Simulation summary

Formula & Case & Method & Remark & Result \\
\hline
fluorinated m-HfO$_{2}$($\bar{1}$11) with 18.3 F/nm² & ligand transfer F* + Ga(NMe2)3 → NMe2* + GaF(NMe2)2, which hands NMe2 to a top Hf atom (originally bonded to 5 F and 3 O), cell area 1.31 nm² & r²SCAN+rVV10 & the starting site has a lower form; the surface is metastable, as it has a lower form & Bader charge of the reacting Hf at the TS 2.74 e; Bader charge of the reacting F at the TS -0.75 e; Bader charge of the reacting Ga at the TS 1.70 e; Bader charge of the reacting N at the TS -1.25 e \\
OH-terminated amorphous SiO$_{2}$ (4.1 OH nm⁻²) & reaction O-H* + Hf(OtBu)4 → O-Hf(OtBu)3* + tBuOH (Hf(OtBu)4 = tetrakis(tert-butoxo)hafnium) at a full inhibitor layer of trimethoxy(propyl)silane (bound by Si(nPr)(OMe)3 + H* → SiC5H13O2* + CH4O; 2.8 per nm²), less one molecule per cell,, supercell area of 1.45 nm² & r²SCAN+rVV10 & one patch of a glass that a learned potential made; the slab has a lower form & net Bader charge of the reacting Hf atom at the TS 2.65 e \\